Calculated properties

Compound	Case	Method	Remark	W magnetic moment (Hirshfeld) [Bohr magnetons]	Total spin moment M_tot [Bohr magnetons]
W/1T-TiS2 monolayer with one upper-face S monovacancy (one W atom, no substrate)	adsorption minimum, atom coming from beneath the sheet	r2SCAN+rVV10	the spin state depends on the k-mesh	0.02	1.34
one W atom on free-standing pristine graphene, at 4% biaxial tension	where the atom settles on the sheet	r2SCAN+rVV10	the spin state depends on the k-mesh	4.89	6